transition-state theory on RPBE//r2SCAN+rVV10 gives the reaction SiHCl3(g) → SiHCl2* + Cl* (dissociative adsorption; SiHCl2 goes to the P atom and Cl to the Si atom) at the two atoms of one dimer (bare Si and bare P) on otherwise H-covered Si(001) with a (2×1) reconstruction (surface cell area 2.36 nm²) (remark: r2SCAN+rVV10 missed its lab check on barriers) a log10 of the number of barrier crossings per second per free site from the gas at 1 Torr, 400 °C of -8.7, a log10 of the number of barrier crossings per second per free site from the gas at 1 Torr, 600 °C of -6.4, a log10 of the number of barrier crossings per second per free site from the gas at 1 Torr, 800 °C of -5.0 and a log10 of the number of barrier crossings per second per free site from the gas at 1 Torr, 1000 °C of -4.0. r2SCAN gives an O atom (bonded to 3 Ga; to 2 Ga and 1 Zn without the defect; 2.47 Å from the defect) at interstitial H (charge -1; as a hydroxyl; nearest metals Ga at 2.4 Å, Ga at 2.5 Å, Ga at 2.9 Å, Ga at 3.0 Å and Ga at 3.2 Å) in amorphous ternary oxide containing gallium and zinc in a mole ratio of 5 to 1 (remark: such values missed their lab check; a learned potential made the glass; metals trap two of the electrons; includes a lasting rearrangement of the glass) a ¹⁷O quadrupolar coupling constant C_Q of 5.80 MHz and an electric field gradient asymmetry parameter of 0.49.